Simulation summary

Formula & Symmetry & System & Functional & Remark & Result \\
\hline
TcAl$_{3}$ & Immm & gap: HSE06, wavelength: 365, period: 100, width: 30, height: 200 & Meep, on r2SCAN+rVV10 & - & wire-grid polarizer transmittance at 365 nm 52 % \\
HfTeO5 & C2/c & start: r²SCAN, carriers: electrons & G0W0 from r2SCAN, with spin-orbit coupling where it matters, averaged at 300 K, over all directions & - & average electron effective mass m$_{e}$* from G0W0 0.56 m_0 \\
NaSi & C2/c & - & HSE06 hybrid DFT & - & calculated direct gap E$_{g}$^dir 1.77 eV \\
Gd$_{2}$SnI$_{2}$ & P$\bar{3}$m1 & - & r2SCAN+rVV10 & without scattering by spins & lattice thermal conductivity along the a axis at 300 K from the Boltzmann transport equation with r2SCAN 5.01 W m⁻¹ K⁻¹; b-axis κ$_{l}$ at T = 300 K obtained by solving the BTE with the r²SCAN functional 5.01 W m⁻¹ K⁻¹; κ$_{L}$,c(300 K) from DFT (r2SCAN) + phonon BTE 0.70 W m⁻¹ K⁻¹; isotopically pure average lattice thermal conductivity at 300 K (r2SCAN, BTE) 3.61 W m⁻¹ K⁻¹; lattice thermal conductivity along the most conductive direction at 300 K (dispersion-corrected r2SCAN) 5.0 W m⁻¹ K⁻¹ \\
Si2Se & Cmcm & - & r2SCAN meta-GGA & - & shear modulus 21 GPa; Young's modulus 50 GPa \\
Ga$_{2}$GeTe & P$\bar{4}$m2 & - & r2SCAN+rVV10 & - & average volume per atom 26 Å^3/atom \\
Sr$_{4}$HfTi$_{3}$O$_{12}$ (1 0 0) & Cmmm & - & r2SCAN+rVV10 & - & γ$_{surf}$ 1.4 J/m2 \\
Y3ScO6 & Ia-3 & - & r2SCAN meta-GGA & - & incompressibility 153 GPa \\
Sr3Sc(BO3)3 & R-3 & - & r2SCAN meta-GGA & - & ε$_{∞}$ (r2SCAN) 3.15 \\
C10N2SeF6 & P21 & - & r2SCAN+rVV10 & - & shear modulus 7 GPa; Young's modulus 19 GPa \\
BiSnTe$_{3}$ & R3m & - & Eliashberg theory (on r2SCAN's linear response, with PBEsol's spin-orbit correction) & - & linear specific heat coefficient γ$_{el}$ (r2SCAN, incl. any SOC correction) 12.80 mJ/(mol K²); anisotropic Eliashberg Tc with the r2SCAN functional (incl. SOC correction, if any) 3.2 K; electron-phonon coupling constant 0.88; superconducting transition temperature from isotropic Eliashberg theory 3.1 K; superconducting gap variation across the Fermi surface (r2SCAN, SOC-corrected where applicable) 23 %; clean-limit λ$_{L}$ (r2SCAN, SOC-corrected where applicable) 107 nm \\
Pb$_{3}$SnTe$_{4}$ (3 1 0) & P4/mmm & - & r2SCAN+rVV10 & - & γ$_{surf}$ 0.4 J/m2 \\